Simulation summary

4H-SiC in P63mc, interstitial Ru, in its lowest form at each charge by HSE06 (remark: not checked against measurements) → lowest principal value of the elastic dipole (positive if it expands the crystal) (charge +1, Fermi level at the valence band top) 10.4 eV, middle principal value of the elastic dipole (positive if it expands the crystal) (charge +1, Fermi level at the valence band top) 19.6 eV, highest principal value of the elastic dipole (positive if it expands the crystal) (charge +1, Fermi level at the valence band top) 25.7 eV
wurtzite AlN in P63mc, As on Al's site, in its lowest form at each charge by r2SCAN (remark: not checked against measurements) → lowest principal value of the elastic dipole (positive if it expands the crystal) (charge -2, Fermi level at the valence band top) 11.2 eV, middle principal value of the elastic dipole (positive if it expands the crystal) (charge -2, Fermi level at the valence band top) 20.0 eV, highest principal value of the elastic dipole (positive if it expands the crystal) (charge -2, Fermi level at the valence band top) 26.3 eV
α-Al2O3 in R-3c, Ir on Al's site, in its lowest form at each charge by DD-r2SCAN (remark: the supercell may bias an open shell's anisotropy; not checked against measurements) → lowest principal value of the elastic dipole (positive if it expands the crystal) (charge +1, Fermi level at the valence band top) 8.8 eV, middle principal value of the elastic dipole (positive if it expands the crystal) (charge +1, Fermi level at the valence band top) 8.8 eV, highest principal value of the elastic dipole (positive if it expands the crystal) (charge +1, Fermi level at the valence band top) 16.2 eV
baddeleyite-type hafnia, H_i–O_i center, energetically preferred configuration in each charge state by DD-r2SCAN (remark: the pair may not be bound; the supercell may bias an open shell's anisotropy; not checked against measurements) → lowest principal value of the elastic dipole (positive if it expands the crystal) (charge +2, Fermi level at the valence band top) 0.2 eV, middle principal value of the elastic dipole (positive if it expands the crystal) (charge +2, Fermi level at the valence band top) 14.4 eV, highest principal value of the elastic dipole (positive if it expands the crystal) (charge +2, Fermi level at the valence band top) 20.2 eV
bixbyite In2O3 in Ia-3, Cu on In's site, in its lowest form at each charge by HSEsol (remark: the supercell may bias an open shell's anisotropy; not checked against measurements) → lowest principal value of the elastic dipole (positive if it expands the crystal) (charge 0) -10.4 eV, middle principal value of the elastic dipole (positive if it expands the crystal) (charge 0) -10.4 eV, highest principal value of the elastic dipole (positive if it expands the crystal) (charge 0) -8.6 eV
IGZO in P2/m, No. 10, Ga_Zn–Li_Zn center, ordered cation sublattice, most stable configuration taken separately for each charge state by DD-r2SCAN (remark: the supercell may bias an open shell's anisotropy; not checked against measurements) → lowest principal value of the elastic dipole (positive if it expands the crystal) (charge +1, Fermi level at the valence band top) -5.9 eV, middle principal value of the elastic dipole (positive if it expands the crystal) (charge +1, Fermi level at the valence band top) -3.3 eV, highest principal value of the elastic dipole (positive if it expands the crystal) (charge +1, Fermi level at the valence band top) 3.8 eV
zinc-blende Si0.5Ge0.5, Ga_Si–Vac_Si center, chemically ordered alloy, most stable configuration at every charge state by DD-r2SCAN (remark: not checked against measurements) → lowest principal value of the elastic dipole (positive if it expands the crystal) (charge 0) -12.0 eV, middle principal value of the elastic dipole (positive if it expands the crystal) (charge 0) -3.6 eV, highest principal value of the elastic dipole (positive if it expands the crystal) (charge 0) 2.8 eV
rhombohedral LAO, Vac_La center, energetically preferred configuration in each charge state by HSE06 (remark: rough, as the host's stress is far from linear; the supercell may bias an open shell's anisotropy; not checked against measurements) → lowest principal value of the elastic dipole (positive if it expands the crystal) (charge -1, Fermi level at the valence band top) -3.0 eV, middle principal value of the elastic dipole (positive if it expands the crystal) (charge -1, Fermi level at the valence band top) 0.3 eV, highest principal value of the elastic dipole (positive if it expands the crystal) (charge -1, Fermi level at the valence band top) 3.0 eV
beta-Si3N4 in P63/m, As on Si's site, in its lowest form at each charge by DD-r2SCAN (remark: not checked against measurements) → lowest principal value of the elastic dipole (positive if it expands the crystal) (charge +1, Fermi level at the valence band top) 2.9 eV, middle principal value of the elastic dipole (positive if it expands the crystal) (charge +1, Fermi level at the valence band top) 3.9 eV, highest principal value of the elastic dipole (positive if it expands the crystal) (charge +1, Fermi level at the valence band top) 4.7 eV
α-gallium nitride, Be_i center, energetically preferred configuration in each charge state by DD-r2SCAN (remark: not checked against measurements) → lowest principal value of the elastic dipole (positive if it expands the crystal) (charge +2, Fermi level at the valence band top) 8.9 eV, middle principal value of the elastic dipole (positive if it expands the crystal) (charge +2, Fermi level at the valence band top) 8.9 eV, highest principal value of the elastic dipole (positive if it expands the crystal) (charge +2, Fermi level at the valence band top) 9.2 eV
rutile tin dioxide, Ga_Sn center, energetically preferred configuration in each charge state by DD-r2SCAN (remark: the supercell may bias an open shell's anisotropy; not checked against measurements) → lowest principal value of the elastic dipole (positive if it expands the crystal) (charge +1, Fermi level at the valence band top) -12.8 eV, middle principal value of the elastic dipole (positive if it expands the crystal) (charge +1, Fermi level at the valence band top) -3.8 eV, highest principal value of the elastic dipole (positive if it expands the crystal) (charge +1, Fermi level at the valence band top) 8.8 eV
quartz (silica) in P3221, No. 154, Vac_O center, energetically preferred configuration in each charge state by DD-r2SCAN (remark: not checked against measurements) → lowest principal value of the elastic dipole (positive if it expands the crystal) (charge +2, Fermi level at the valence band top) -4.2 eV, middle principal value of the elastic dipole (positive if it expands the crystal) (charge +2, Fermi level at the valence band top) -0.9 eV, highest principal value of the elastic dipole (positive if it expands the crystal) (charge +2, Fermi level at the valence band top) 2.8 eV
monoclinic gallium(III) oxide, Mn_Ga center, energetically preferred configuration in each charge state by r2SCAN (remark: the supercell may bias an open shell's anisotropy; not checked against measurements) → lowest principal value of the elastic dipole (positive if it expands the crystal) (charge -1, Fermi level at the valence band top) 7.0 eV, middle principal value of the elastic dipole (positive if it expands the crystal) (charge -1, Fermi level at the valence band top) 7.8 eV, highest principal value of the elastic dipole (positive if it expands the crystal) (charge -1, Fermi level at the valence band top) 8.9 eV
magnesium oxide in Fm-3m, No. 225, F_O–H_i center, energetically preferred configuration in each charge state by DD-r2SCAN (remark: the pair may not be bound; not checked against measurements) → lowest principal value of the elastic dipole (positive if it expands the crystal) (charge +2, Fermi level at the valence band top) 4.9 eV, middle principal value of the elastic dipole (positive if it expands the crystal) (charge +2, Fermi level at the valence band top) 10.3 eV, highest principal value of the elastic dipole (positive if it expands the crystal) (charge +2, Fermi level at the valence band top) 10.6 eV
cubic gallium arsenide, N_As–H_i center, energetically preferred configuration in each charge state by HSE06 → lowest principal value of the elastic dipole (positive if it expands the crystal) (charge +1, Fermi level at the valence band top) -7.8 eV, middle principal value of the elastic dipole (positive if it expands the crystal) (charge +1, Fermi level at the valence band top) -7.8 eV, highest principal value of the elastic dipole (positive if it expands the crystal) (charge +1, Fermi level at the valence band top) 3.6 eV
sinoite (disilicon dinitride oxide), C_N center, energetically preferred configuration in each charge state by r2SCAN (remark: not checked against measurements) → lowest principal value of the elastic dipole (positive if it expands the crystal) (charge -1, Fermi level at the valence band top) 3.2 eV, middle principal value of the elastic dipole (positive if it expands the crystal) (charge -1, Fermi level at the valence band top) 7.5 eV, highest principal value of the elastic dipole (positive if it expands the crystal) (charge -1, Fermi level at the valence band top) 9.1 eV